Calculated properties

When TaWS2Se2 (#187) ((0001) biaxial strain, ε∥ = +3%, ε⊥ = 0) is calculated with PBE+D3(BJ), the electronic density of states near the Fermi level (within about 0.2 eV) is 0.455 states/eV per atom, the total energy per atom referenced to zero strain is 25.48 meV/atom and the avg. in-plane stress (+ = tension) is 6.672 GPa.
When TaVSe5 (#107) is calculated with DFT (PBEsol), the electronic density of states near the Fermi level (within about 0.2 eV) is 0.663 states/eV per atom and the electron spin polarization in an energy window around EF is 3.34 %.
We ran SCAN on PbZnSSe (#123) and found that its electronic density of states near the Fermi level (within about 0.2 eV) is 0.186 states/eV per atom and its average Fermi velocity is 7.234 10⁵ m/s.
We ran optB88-vdW on In2GaAs2Sb (#164) (-0.8% (0001) biaxial strain) and found that its electronic density of states near the Fermi level (within about 0.2 eV) is 0.497 states/eV per atom.
When tetragonal PdF2 is calculated with DFT (PBE), the electronic density of states near the Fermi level (within about 0.2 eV) is 0.774 states/eV per atom.
When MoVS4 (#187) (+2% [1-100] uniaxial strain, lateral dimensions fixed) is calculated with DFT (PBEsol), the electronic density of states near the Fermi level (within about 0.2 eV) is 0.327 states/eV per atom, the electron spin polarization in an energy window around EF is -40.35 % and the maximum site-projected spin moment is 0.758 μ_B.
When Zr2GaS3 (P-3m1) (at 0.5 GPa) is calculated with DFT (PBEsol), the electronic density of states near the Fermi level (within about 0.2 eV) is 0.289 states/eV per atom.
We ran DFT (PBE) on Os2HgZn4Ga (R-3m) and found that its electronic density of states near the Fermi level (within about 0.2 eV) is 0.417 states/eV per atom.